DFT results

- Al₆Ag₅ (C2/m, No. 12), (001) slab, 13.3 Å thick film: hybrid DFT (HSE06) work function 4.43 eV
- InLi₂RbCl₆ (R3̄, No. 148): DFT (PBEsol) (remark: without LO-TO splitting) top optical phonon 320 cm⁻¹
- Hf4AlC2Te (P-6m2): DFT (PBEsol) density of states within about 0.2 eV of the Fermi level 0.203 states/eV per atom
- SnCuNiPd (Pmmm, No. 47): DFT (r2SCAN) lattice constant a 3.764 Å, lattice constant b 3.777 Å, lattice constant c 3.988 Å
- Sn₂CdZnAs₄ (I4̄, No. 82): DFT (PBEsol) calculated band gap 0.00 eV
- AgCu₂Au (P4/mmm, No. 123): AM05 (remark: doubtful: it includes the strain energy of another functional's geometry) energy of mixing from AuCu3 and AuAg3 in the Pm-3m structure 47.36 meV/atom
- CuNa₄KO₂Se (P4/mmm, No. 123), Sb_{Se} center, site fraction 1/4: BEEF-vdW substitution energy 2.89 eV
- Pt₃Yb (Pm3̄m, No. 221), (111) slab, 9.3 Å thick film: DFT (r2SCAN) surface energy 1.53 J/m²
- SnZn₂SiO₆ (C2, No. 5), Bi_{Sn} center, site fraction 1/4: MS0 net spin moment of the cell 1 μB, largest spin moment on one atom 0.216 μB
- Pd₂Cr₂C (R3̄m, No. 166), (101̄1) slab, 9.6 Å thick film: DFT (r2SCAN) (remark: doubtful) mean distance to the nearest neighbour 2.215 Å, distance between the film's outermost nuclei 9.092 Å, shortest distance between two atoms 1.924 Å
- AlInAsSb (P3m1, No. 156): CAM-B3LYP calculated widest gap near the Fermi level 3.237 eV, calculated gap between filled and empty levels 3.237 eV
- ZnSnSbBi, (11-20) film, about 9 Å thick (on the ordered crystal's own axes): DFT (r2SCAN) density of states within about 0.2 eV of the Fermi level 0.096 states/eV per atom
- InAuSc (P6̄2m, No. 189): HSE12 density of states within about 0.4 eV of the Fermi level 0.222 states/eV per atom
- Sn₂MgO₃ (Pmmn, No. 59), Vac_{O}[0] center (2-fold site), 24-site supercell: r2SCAN+D3(BJ) net spin moment of the cell 0.000 μB, largest spin moment on one atom 0.000 μB
- CuFeSbAsO₆ (R3, No. 146): HSEsol (remark: doubtful: the gap is so narrow that the bands may be crossed or inverted) calculated band gap 0.14 eV
- Nb₃Ti₃Zr (P2₁/m, No. 11), (110) slab, 7.7 Å thick film: hybrid DFT (HSE06) calculated band gap 0.00 eV
- Ga₂Ru₃Mg₃B (P31m, No. 157), Si_{Ga} center, site fraction 1/6: hybrid DFT (HSE06) density of states within about 0.4 eV of the Fermi level 0.228 states/eV per atom
- Ba2MgGa7 (P-4m2), Ag substituting for Mg, 1 in 4: DFT (r2SCAN) lattice constant a 4.544 Å, lattice constant c 11.07 Å, mean distance from the doped site to its 4 nearest neighbours 2.664 Å, change in volume per atom -0.451 %
- Ga₂In₂PAs₃ (Amm2, No. 38), Pb_{In} center, site fraction 1/8: DFT (r2SCAN) lattice constant a 4.121 Å, lattice constant b 8.284 Å, lattice constant c 11.82 Å, mean distance from the doped site to its 4 nearest neighbours 2.739 Å, change in volume per atom 1.545 %
- Y₃Mg₂Ca (P4/mmm, No. 123), (110) slab, 10.6 Å thick film: PET-OMAD-S (machine-learned potential) surface energy 0.79 J/m²
- Nb₂Ta₃TiGe₃ (R3, No. 146): optB88-vdW (remark: doubtful: it includes the strain energy of another functional's geometry) energy of formation 0.05 eV per atom
- RuPtNi2Al4 (P4/mmm), neutral Ni vacancy (site 1 of 2), 32-atom cell, from the pure elements: r2SCAN+rVV10 defect formation energy 0.74 eV
- ZnIr₃Hf₄ (I4/mmm, No. 139), Hf_{Zn}[0] center, 32-site supercell, all Δμ = 0 relative to the elemental phases: MACE-MPA-0 (machine-learned potential) defect formation energy 0.86 eV
- Hg₂STe (I4̄2d, No. 122): hybrid DFT (HSE06) (remark: doubtful: it includes the strain energy of another functional's geometry) energy of formation -0.24 eV per atom